DFT results

## Ge(111), with one H on each top Ge atom, after adsorbing 1.6 HF per nm², 1.25 nm² cell
r2SCAN+rVV10 results
remark: a rebuilt layer, which a real surface needn't reach; this method missed its lab check on level shifts
highest occupied level of the slab's upper half (relative to vacuum): -5.13 eV
lowest unoccupied level of the slab's upper half (relative to vacuum): -4.30 eV

## 4H-SiC(000-1) with one H per top C atom, after an uptake of 4.1 HF nm⁻², 0.98 nm² supercell
HSE06//r2SCAN+rVV10 results
remark: a rebuilt layer, which a real surface needn't reach; on the hexagonally stacked one of this polytype's two terraces; r2SCAN+rVV10 missed its lab check on level shifts
highest occupied level of the slab's upper half (relative to vacuum): -5.80 eV
lowest unoccupied level of the slab's upper half (relative to vacuum): -2.30 eV

## initially pristine α-Al2O3(1-102) with HF adsorbed at 4.1 nm⁻², 1.22 nm² supercell
HSE06//r2SCAN+rVV10 results
highest occupied level of the slab's upper half (relative to vacuum): -9.00 eV
lowest unoccupied level of the slab's upper half (relative to vacuum): -2.24 eV

## GaN(10-10), with one OH on each top Ga and one H on each top N, after replacing 1.0 OH per nm² by F, 0.99 nm² cell
HSE06//r2SCAN+rVV10 results
highest occupied level of the slab's upper half (relative to vacuum): -7.33 eV
lowest unoccupied level of the slab's upper half (relative to vacuum): -3.50 eV